Computed values

Formula & Symmetry & Case & Method & Result \\
\hline
HfMoCN & P3m1 & - & LDA & average DOS within approximately ±0.2 eV of the Fermi level 0.363 states/eV per atom; mean carrier speed at the Fermi energy 3.539 10⁵ m/s \\
fcc Rh & - & - & r2SCAN & average DOS within approximately ±0.2 eV of the Fermi level 1.251 states/eV per atom; mean carrier speed at the Fermi energy 6.314 10⁵ m/s \\
WAlN2 & P3m1, #156 & - & PBEsol & average DOS within approximately ±0.2 eV of the Fermi level 0.661 states/eV per atom; mean carrier speed at the Fermi energy 2.471 10⁵ m/s; G_VRH 103.2 GPa; Young's modulus E in the Hill approximation 272.5 GPa; single-crystal elastic constant C11 388.0 GPa; single-crystal elastic constant C12 159.4 GPa \\
ZrAl3 & Pm-3m, #221 & with the lattice vectors of ZrIr3 & TPSS & average DOS within approximately ±0.2 eV of the Fermi level 0.403 states/eV per atom; mean carrier speed at the Fermi energy 7.855 10⁵ m/s \\